compound, symmetry, functional, result
AcIBr2, Cmcm, r2SCAN+rVV10, average volume of actinium atoms by Bader partitioning 24.6 Å3; average volume of iodine atoms by Bader partitioning 45.0 Å3; average volume of bromine atoms by Bader partitioning 32.9 Å3
Hf3Ni2Zn, P4/mmm, DFT (r2SCAN), average volume of hafnium atoms by Bader partitioning 14.9 Å3; average volume of nickel atoms by Bader partitioning 17.6 Å3; average volume of zinc atoms by Bader partitioning 18.6 Å3
Sc4Zn, I4/mmm, DFT (r2SCAN), average volume of scandium atoms by Bader partitioning 19.7 Å3; average volume of zinc atoms by Bader partitioning 27.5 Å3
ScNi2Al, Fm-3m, DFT (r2SCAN), average volume of scandium atoms by Bader partitioning 9.7 Å3; average volume of nickel atoms by Bader partitioning 17.7 Å3; average volume of aluminum atoms by Bader partitioning 9.2 Å3
YHfIn6, P4/mmm, DFT (r2SCAN), average volume of yttrium atoms by Bader partitioning 17.0 Å3; average volume of hafnium atoms by Bader partitioning 18.6 Å3; average volume of indium atoms by Bader partitioning 25.2 Å3
Sc2RuRh, P4/mmm, DFT (r2SCAN), average volume of scandium atoms by Bader partitioning 10.0 Å3; average volume of ruthenium atoms by Bader partitioning 22.6 Å3; average volume of rhodium atoms by Bader partitioning 22.8 Å3
TiRhCuIn, F-43m, DFT (r2SCAN), average volume of titanium atoms by Bader partitioning 10.3 Å3; average volume of rhodium atoms by Bader partitioning 20.3 Å3; average volume of copper atoms by Bader partitioning 14.3 Å3; average volume of indium atoms by Bader partitioning 16.4 Å3
Cm4O3Br4, Pmm2, r2SCAN+rVV10, Bader basin volume averaged over Cm sites 20.4 Å3; average volume of oxygen atoms by Bader partitioning 11.9 Å3; average volume of bromine atoms by Bader partitioning 31.6 Å3
TiSn3O8, Immm, DFT (r2SCAN), average volume of titanium atoms by Bader partitioning 7.0 Å3; average volume of tin atoms by Bader partitioning 9.8 Å3; average volume of oxygen atoms by Bader partitioning 13.0 Å3
ordered Cs1.5Rb0.5AuBi, Pm, r2SCAN+rVV10, average volume of cesium atoms by Bader partitioning 41.2 Å3; average volume of rubidium atoms by Bader partitioning 32.3 Å3; average volume of gold atoms by Bader partitioning 36.3 Å3; average volume of bismuth atoms by Bader partitioning 51.9 Å3
Ca12Ag6Al, Im-3, DFT (r2SCAN), average volume of calcium atoms by Bader partitioning 19.1 Å3; average volume of silver atoms by Bader partitioning 45.0 Å3; average volume of aluminum atoms by Bader partitioning 72.6 Å3
Ca3Rh7Ga2, R-3m, DFT (r2SCAN), average volume of calcium atoms by Bader partitioning 13.0 Å3; average volume of rhodium atoms by Bader partitioning 20.2 Å3; average volume of gallium atoms by Bader partitioning 13.2 Å3
Ag3TcBr6Cl2, C2/m, r2SCAN+rVV10, average volume of silver atoms by Bader partitioning 19.0 Å3; average volume of technetium atoms by Bader partitioning 13.9 Å3; average volume of bromine atoms by Bader partitioning 31.4 Å3; average volume of chlorine atoms by Bader partitioning 27.2 Å3
MgSiF6, Fm-3m, DFT (r2SCAN), average volume of magnesium atoms by Bader partitioning 4.5 Å3; average volume of silicon atoms by Bader partitioning 2.3 Å3; average volume of fluorine atoms by Bader partitioning 14.3 Å3
ZnInGa5, P4/mmm, DFT (r2SCAN), average volume of zinc atoms by Bader partitioning 16.0 Å3; average volume of indium atoms by Bader partitioning 20.9 Å3; average volume of gallium atoms by Bader partitioning 19.5 Å3
Ta3B4, Immm, DFT (r2SCAN), average volume of tantalum atoms by Bader partitioning 12.3 Å3; average volume of boron atoms by Bader partitioning 8.8 Å3
Na3Y2ScTe6, C2/m, r2SCAN+rVV10, average volume of sodium atoms by Bader partitioning 10.0 Å3; average volume of yttrium atoms by Bader partitioning 16.3 Å3; average volume of scandium atoms by Bader partitioning 12.1 Å3; average volume of tellurium atoms by Bader partitioning 48.0 Å3
YPd, Cmcm, DFT (r2SCAN), average volume of yttrium atoms by Bader partitioning 16.2 Å3; average volume of palladium atoms by Bader partitioning 28.4 Å3
Ca3Ti2O7, Cmc2_1, DFT (r2SCAN), average volume of calcium atoms by Bader partitioning 11.7 Å3; average volume of titanium atoms by Bader partitioning 6.7 Å3; average volume of oxygen atoms by Bader partitioning 13.5 Å3
Pb2Cd3(SeO3)4I2, P2/c, DFT (r2SCAN), average volume of lead atoms by Bader partitioning 24.5 Å3; average volume of cadmium atoms by Bader partitioning 14.2 Å3; average volume of selenium atoms by Bader partitioning 17.1 Å3; average volume of iodine atoms by Bader partitioning 49.9 Å3; average volume of oxygen atoms by Bader partitioning 14.0 Å3
barium orthotellurate (Ba3TeO6), R-3, DFT (r2SCAN), average volume of barium atoms by Bader partitioning 23.9 Å3; average volume of tellurium atoms by Bader partitioning 8.5 Å3; average volume of oxygen atoms by Bader partitioning 15.1 Å3
MgAuGa2, Cmcm, DFT (r2SCAN), average volume of magnesium atoms by Bader partitioning 6.7 Å3; average volume of gold atoms by Bader partitioning 28.0 Å3; average volume of gallium atoms by Bader partitioning 18.5 Å3
Cs2PuB2O7, C2/c, r2SCAN+U, average volume of cesium atoms by Bader partitioning 35.7 Å3; average volume of plutonium atoms by Bader partitioning 14.3 Å3; average volume of boron atoms by Bader partitioning 1.8 Å3; average volume of oxygen atoms by Bader partitioning 17.0 Å3
Ta3BC2, I4/mmm, DFT (r2SCAN), average volume of tantalum atoms by Bader partitioning 11.1 Å3; average volume of boron atoms by Bader partitioning 11.6 Å3; average volume of carbon atoms by Bader partitioning 11.7 Å3